| Formula | Symmetry | Case | Theory | Surface formation energy [J m-2] |
|---|---|---|---|---|
| Mn<sub>6</sub>FeRh (111) surface | P4/mmm | - | r²SCAN | 2.1 |
| Sr<sub>2</sub>ZnSbP (11-20) surface | P-6m2 | - | r2SCAN+rVV10 | 0.3 |
| Hf<sub>2</sub>Ta<sub>2</sub>C<sub>3</sub> (10-17) surface | R-3m | - | r²SCAN | 2.1 |
| Ca<sub>4</sub>Bi<sub>2</sub>O<sub>9</sub> (10-14) surface | P-3c1 | - | r²SCAN | 1.0 |
| Sm<sub>4</sub>RhIn (110) surface | F-43m | - | r²SCAN | 1.1 |
| Sc<sub>3</sub>ZrO (01-18) surface | R3m | - | r²SCAN | 1.2 |
| HgCd2Te3 | Cmc21 | (100) surface | r²SCAN | 0.2 |
| MgCd<sub>2</sub>Se<sub>3</sub> (132) surface | Imm2 | - | r2SCAN+rVV10 | 0.5 |
| VNi | P4/mmm | (100) surface, no spin | r²SCAN | 3.1 |
| MgZn<sub>4</sub>O<sub>5</sub> (010) surface | Cmc2<sub>1</sub> | - | r²SCAN | 1.2 |
| Y3VO6 | R-3 | (11-20) surface | r²SCAN | 1.4 |
| Al2CS | I-42d | (102) surface | r2SCAN+rVV10 | 1.8 |